Computed values

crystal, system, theory, remark, result
a Ga vacancy with added H near the interface of Al2SiO5 on GaN(0001), "3.5 Å into the GaN from interface 1, the Ga face, (0001), of GaN against Al2SiO5", r²SCAN, one site in one model; the same calculation in HSE06 missed its lab check, defect transition level (-1/-2) above E_V of GaN 1.39 eV
"N vacancy near the Si₃N₄/GaN interface, polar faces of GaN", "3.9 Å into the GaN from interface 1, the Ga face, (0001), of GaN against Si3N4", HISS, one site in one model; the same calculation in HSE06 missed its lab check, defect transition level (+3/+1) above E_V of GaN 0.87 eV; defect transition level (+1/0) above E_V of GaN 3.34 eV; defect transition level (0/-1) above E_V of GaN 3.64 eV
nitrogen vacancy (V_N) in the vicinity of the SiO₂/GaN(1-100) interface, "1.8 Å into the GaN from interface 2, at a site bonded to 4 Ga", HISS, one site in one model; the defect moves or rebonds away from this site; a charge may be bound only by the small cell; the same calculation in HSE06 missed its lab check, defect transition level (+3/+1) above E_V of GaN 1.46 eV
N on O's site near the interface of Al2O3 on GaN(0001), "1.1 Å into the amorphous Al2O3 from interface 2, the N face, (000-1), of GaN against Al2O3, at a site bonded to 3 Al", TASK, one site in one model; one charge is only metastable; the same calculation in HSE06 missed its lab check, defect transition level (+1/0) above E_V of GaN -0.16 eV
Ga dangling bond (backed by three N) with added SH near the interface of HfO2 on GaN(0001), "0.7 Å into the GaN from interface 1, the Ga face, (0001), of GaN against HfO2", TASK, one site in one model; one charge is only metastable; a lower structure may be missing; the passivant also bonds to other atoms; its depth differs with its charge; the same calculation in HSE06 missed its lab check, defect transition level (+1/0) above E_V of GaN -0.27 eV